Calculations on PbGa₈Ti₇O₂₈ (space group P1, No. 1) with HSE06 yield a heat of formation of -2.40 eV/atom. Calculations on La3SbTe3 (space group P213) with PBEsol yield a heat of formation of -1.55 eV/atom. With r2SCAN, we obtain for Zr2Si2AsS (space group P4/nmm) a heat of formation of -1.10 eV/atom. Calculations on Cu₄Sn₃Sb (space group P6̄m2, No. 187) with r²SCAN+rVV10 yield a heat of formation of -0.01 eV/atom. With r²SCAN+rVV10, we obtain for RuP₄O₁₁ (space group P1̄, No. 2) a heat of formation of -1.97 eV/atom. With r2SCAN, we obtain for Hf₇O₁₃(TeO₃) (space group P1, No. 1) a heat of formation of -3.43 eV/atom. Calculations on LaRh6GeAs3 (space group P-6m2) with r2SCAN yield a heat of formation of -0.79 eV/atom. Calculations on KCa₄P₂I₃ (space group R3̄m, No. 166) with r2SCAN yield a heat of formation of -1.63 eV/atom.